Simulation summary

r2SCAN meta-GGA run on CsCl-type ScAl, (110)-oriented surface, film thickness 7.1 Å (remark: doubtful: it includes the strain energy of another functional's geometry) finished: surface energy = 1.45 J/m2
r2SCAN meta-GGA run on ZrVP in Pnma, (001) surface, 15.6 Å film (remark: doubtful: it includes the strain energy of another functional's geometry) finished: surface energy = 2.38 J/m2
MACE-MPA-0 (machine-learned potential) run on AgFeAs in P4/nmm, (001)-oriented surface, film thickness 12.2 Å finished: surface energy = 0.55 J/m2
DFT (PBE) run on CoAgCu in P21/m, (010) surface, 6.7 Å film finished: surface energy = 1.19 J/m2
PET-MAD-S 1.6+D3(BJ) (machine-learned potential) run on Ga2AlAsSb2 in Imm2, (010)-oriented surface, film thickness 6.4 Å finished: surface energy = 0.77 J/m2
SevenNet-0 (machine-learned potential) run on tungsten digermanide (WGe2) in I4/mmm, (100)-oriented surface, film thickness 8.3 Å finished: surface energy = 1.14 J/m2
PET-OMat-S (machine-learned potential) run on In2AlAs3 in I-4m2, (100)-oriented surface, film thickness 6.3 Å finished: surface energy = 0.55 J/m2
WC run on rutile manganese(II) fluoride in P42/mnm, (001)-oriented surface, film thickness 5.0 Å (remark: not the ground state; doubtful: it includes the strain energy of another functional's geometry) finished: surface energy = 0.59 J/m2
PET-OMat-S (machine-learned potential) run on wurtzite gallium nitride in P63mc, (10-10)-oriented surface, film thickness 11.2 Å finished: surface energy = 1.59 J/m2
DFT (PBEsol) run on hcp copper in P63/mmc, (0001)-oriented surface, film thickness 8.3 Å finished: surface energy = 1.60 J/m2; vs experiment: Cu (Fm-3m): mean surface energy = 1.65 J/m² (solid-vapour)
PET-OMat-S (machine-learned potential) run on tetragonal WSi2 in I4/mmm, (101) surface, 8.9 Å film finished: surface energy = 2.12 J/m2
DFT (PBEsol) run on ordered CsCl0.5Br0.5 in R-3m, (10-10)-oriented surface, film thickness 5.9 Å (remark: doubtful: it includes the strain energy of another functional's geometry) finished: surface energy = 0.16 J/m2
TPSS run on w-BN in P63mc, (11-20) surface, 12.7 Å film (remark: doubtful: it includes the strain energy of another functional's geometry) finished: surface energy = 2.27 J/m2
DFT (PBEsol) run on ordered HgS0.5Te0.5 in R3m, (11-20)-oriented surface, film thickness 6.6 Å finished: surface energy = 0.19 J/m2
DFT (PBEsol) run on Pt2GeSi in Pmn21, (100) surface, 7.3 Å film finished: surface energy = 1.53 J/m2
DFT-LDA run on SnGe2Se3 in Cm, (010)-oriented surface, film thickness 6.0 Å (remark: doubtful: it includes the strain energy of another functional's geometry) finished: surface energy = 0.49 J/m2